Simulation summary

According to PBEsol, for the best-conducting or the mean polarisation, hexagonal Ga3Mg6Li (space group P6_3mc) (wavelength: 300, thickness: 10) has a ħω_p of the lowest plasmon (most conductive polarisation or polarisation average) of 11.84 eV.

At the r2SCAN, for the best-conducting or the mean polarisation level, Sr2NiPdH6 (space group Fm-3m) (remark: above a zero of ε1 at 2.06 eV that is too damped to count) shows a ħω_p of the lowest plasmon (most conductive polarisation or polarisation average) of 12.63 eV.

At the r2SCAN, for the best-conducting or the mean polarisation level, Ta3Zn3N (space group Fd-3m) (remark: above a zero of ε1 at 0.70 eV that is too damped to count) shows a ħω_p of the lowest plasmon (most conductive polarisation or polarisation average) of 18.14 eV.

At the r2SCAN, for the best-conducting or the mean polarisation level, Zn4Sn3TaN8 (space group Cm) (wavelength: 633, thickness: 10) shows a ħω_p of the lowest plasmon (most conductive polarisation or polarisation average) of 1.07 eV and an interband onset energy (interband ε₂ = 1, best-conducting or average polarisation) of 0.59 eV.